First-principles data

With HSE06, we obtain for monoclinic HfZrMo4O16 (#5) (at 5 GPa) a calculated band gap of 4.38 eV. With B3PW91, we obtain for tetragonal ordered Ga0.2Al0.8As (#119) (+1% uniaxial strain along [110]) a calculated E_g (direct) of 2.482 eV. With r²SCAN+rVV10, we obtain for monoclinic MnPtS4 (#12) a polycrystalline shear modulus in the Voigt-Reuss-Hill approximation of 26.08 GPa, a Young's modulus (Voigt–Reuss–Hill average) of 64.59 GPa, a maximum local spin moment of 3.204 μB and a Poisson's ratio (Voigt–Reuss–Hill average) of 0.238. Calculations on rhombohedral BiSe2 (#166) with PET-OMAD-S (machine-learned potential) (remark: doubtful: it includes the strain energy of another functional's geometry) yield a formation enthalpy of -0.17 eV/atom.